Calculated properties

Ba8BiSb3At4 [R-3m, No. 166] was studied in r²SCAN+rVV10, where its electric field gradient Vzz at Bi equals 11.1 ×10²¹ V/m², its bismuth electric field gradient (EFG) asymmetry parameter equals 0.00, its absolute value of the nuclear quadrupole coupling constant of bismuth equals 113 MHz, its highest ν_NQR(Bi) equals 18.8 MHz, its electric field gradient Vzz at Sb equals 4.81 ×10²¹ V/m² and its antimony electric field gradient (EFG) asymmetry parameter equals 0.07.
Within r2SCAN meta-GGA, Ce2Rh3Be [R-3m] is found to have an electronic DOS at the Fermi energy of 0.76 per eV per atom.
LiCa2CuN2 [P42/mnm] was studied in r2SCAN meta-GGA, where its Pugh's ductility index (B/G) equals 1.82, its speed of sound (longitudinal) equals 6.63 km s⁻¹, its transverse sound velocity equals 3.74 km s⁻¹, its average sound velocity equals 4.16 km s⁻¹, its T_Debye equals 499 K and its amorphous limit of the lattice thermal conductivity equals 1.3 W/m·K.
Within r2SCAN meta-GGA, SrMg2Pd3 [P6/mmm, No. 191] is found to have an ε′(633 nm) of -11 and an imaginary part of the relative permittivity at 633 nm of 10.
TaPt2Se3 [P21/m] was studied in r²SCAN+rVV10, where its Pt 5d partial density of states at the Fermi level per eV per Pt atom equals 0.33, its Ta 5d partial density of states at the Fermi level per eV per Ta atom equals 0.40 and its Se 4p partial density of states at the Fermi level per eV per Se atom equals 0.28.
Within r2SCAN meta-GGA, Sr2BiAlO6 [I4/m] is found to have an electric field gradient Vzz at Sr of -4.45 ×10²¹ V/m², a strontium electric field gradient (EFG) asymmetry parameter of 0.00, an absolute value of the nuclear quadrupole coupling constant of strontium of 32.8 MHz, a highest ν_NQR(Sr) of 5.47 MHz, an electric field gradient Vzz at Bi of 1.94 ×10²¹ V/m² and a bismuth electric field gradient (EFG) asymmetry parameter of 0.00.
Cu2HfSe3 [P21/m, No. 11] was studied in r²SCAN+rVV10 shifted to the HSE06 gap, where its calculated energy difference ΔE (absorption onset minus band gap) equals 0.05 eV, its energy at which direct absorption first reaches 10 per micrometre equals 1.98 eV, its 589 nm absorption coefficient due to k-conserving transitions equals 13 per μm and its maximum theoretical PV efficiency for a 0.5-micrometer-thick absorber (direct absorption only) equals 28.4 %.
Within r2SCAN meta-GGA, Sc6PdBi2 [P-62m, No. 189] is found to have a mean atomic volume of 24 Å³ per atom.
TaNbCSe2 [P3m1, No. 156] was studied in r²SCAN+rVV10, where its single-crystal elastic constant C11 equals 265 GPa, its single-crystal elastic constant C12 equals 51.5 GPa, its single-crystal elastic constant C13 equals 19.0 GPa, its single-crystal elastic constant C33 equals 70.3 GPa, its single-crystal elastic constant C44 equals 19.3 GPa and its single-crystal elastic constant C14 equals 0.1 GPa.
Within r²SCAN+U, KV(SO4)2 [R-3] is found to have a single-crystal elastic constant C11 of 95.1 GPa, a single-crystal elastic constant C12 of 9.0 GPa, a single-crystal elastic constant C13 of 15.4 GPa, a single-crystal elastic constant C33 of 22.7 GPa, a single-crystal elastic constant C44 of 26.9 GPa and a single-crystal elastic constant C14 of 9.1 GPa.
La2Rh5C3 [P4/mbm, No. 127] was studied in r2SCAN meta-GGA, where its unscreened plasma frequency equals 2.20 eV, its RMS Fermi velocity equals 2.24 ×10⁵ m/s, its ρ0 × λ equals 25.4 ×10⁻¹⁶ Ω m², its minimum unscreened plasma frequency equals 2.07 eV, its max. plasma freq. equals 2.45 eV and its resistivity–mean free path product along the best axis equals 21.0 ×10⁻¹⁶ Ω m².
Within r2SCAN meta-GGA, Ba2RhGa2 [C2/m] is found to have an unscreened free-electron (Drude) plasma energy of 2.72 eV, a smallest eigenvalue of the unscreened plasma frequency tensor of 1.77 eV, a lowest plasmon frequency of 10.20 eV, a −ε1/ε2 at 633 nm of 0.26, a fraction of incident sunlight absorbed by an opaque specimen of 44 % and a fraction of daylight transmitted by a 10-nm-thick film of 34 %.
Within r²SCAN + SOC, UO2(C2O4)·3H2O [P21/c, No. 14] is found to have a SOC-corrected r2SCAN band gap of 2.25 eV.
Within r²SCAN shifted to the HSE06 gap, K2Ga2As2O7 [P-3m1, No. 164] is found to have a refractive index in the long-wavelength limit of 1.69, a clamped-ion dielectric permittivity ε(∞) of 2.85, a refractive index n (λ = 589 nm) of 1.71, an optical birefringence (λ → ∞) of 0.044, a birefringence Δn at 589 nm of 0.051 and a constringence of 36.
C4H14Cl4HgN2 [P21/c, No. 14] was studied in r²SCAN+rVV10, where its electron occupation of the 2p subshell per carbon atom equals 3.0, its barycentre of the filled part of the C 2p band referenced to the valence band edge Ev equals -4.89 eV, its electron occupation of the 3p subshell per chlorine atom equals 5.6 and its barycentre of the filled part of the Cl 3p band referenced to the valence band edge Ev equals -1.64 eV.
YNiPuO6 [P-31c, No. 163] was studied in r²SCAN+U, where its hole effective mass in the ab plane equals 9.6 m_0.